Computed values

VHfCN (P4/mmm), +2% biaxial strain in the (001) plane by r²SCAN (remark: doubtful) → net spin moment 0.41 μB per atom
tetragonal MnO2 (P42nm), uniaxially strained by +0.5% along [110] by PBE0 → net spin moment 0.00 μB per atom
hexagonal Mo3VTe8 (P-6m2) by DFT-LDA → net spin moment 0.06 μB per atom
rhombohedral AgCrS2 (R3m), -4.5% biaxial strain parallel to (0001) by GGA-PBE → net spin moment 0.75 μB per atom